When a Mo atom (bonded to 5 S at 2.36 to 2.39 Å; 2.4 Å from the defect's centre; 3.0 Å into the monolayer MoS2 from the other interface) at an S vacancy (charge 0; 1.5 Å into the monolayer MoS2 from the interface) in a stack of amorphous HfO2 on monolayer MoS2 is calculated with PBEsol ΔSCF on HSE06+D3(BJ) geometries (remark: atoms' shifts narrowly missed their lab check; one small model of the interface), the core-level Mo 3d binding-energy shift (relative to the same atom without the defect) is -0.15 eV, the initial-state part of the Mo 3d shift (relative to the same atom without the defect) is -0.06 eV and the final-state (screening) part of the Mo 3d shift (relative to the same atom without the defect) is -0.09 eV.
We ran HSE06 ΔSCF on r2SCAN geometries on Mo replacing Ga in GaAs (charge -1, atom: Mo with 4 As at 2.43 to 2.44 Å, part of the defect) (remark: such values missed their lab check, which had only other elements; one k-point can split like atoms by about 0.3 eV) and found that its core-level Mo 3d binding-energy shift (relative to interstitial Mo at charge 0) is -0.21 eV.
When a Mo atom (bonded to 2 O at 2.15 to 2.25 Å and 7 Mo at 2.54 to 3.12 Å; 3.0 Å from the defect's centre; in the electrode's outer plane) at La on Mo's site (0.6 Å outside the electrode's outer plane) in a stack of amorphous Al₂O₃ sandwiched between Mo(110) electrodes with 6.2 additional O atoms/nm² is calculated with PBEsol ΔSCF on r2SCAN geometries (remark: atoms' shifts narrowly missed their lab check; one small model of the interface; the stack has a lower, rebuilt form), the core-level Mo 3d binding-energy shift (relative to the same atom without the defect) is -0.29 eV, the initial-state part of the Mo 3d shift (relative to the same atom without the defect) is -0.29 eV and the final-state (screening) part of the Mo 3d shift (relative to the same atom without the defect) is 0.00 eV.